crystal & symmetry & case & theory & remark & change in relaxed ideal work of fracture per Al atom (energy at the new surface minus that in the bulk, negative if embrittling) [eV] & relative change in relaxed cleavage energy compared with the pristine crystal [%] & relaxed work of separation W$_{sep}$ (both surfaces combined) [J/m²] \\
\hline
hexagonal TaN & P$\bar{6}$m2 & cleavage through a sheet of Al on Ta sites in the (10-10) plane, WC-type structure, 2.95 Al per nm² or 1 per 4 primitive cells of the plane, neutral cell, cut between atomic planes 1.70 Å apart, with N outermost on one side and Ta on the other & r²SCAN+rVV10 on r²SCAN geometries & not checked against measurements; r2SCAN probably overstates the clean faces' magnetism; the clean faces are a reconstruction, which may need heat to form & -1.52 & -14.6 & 4.22 \\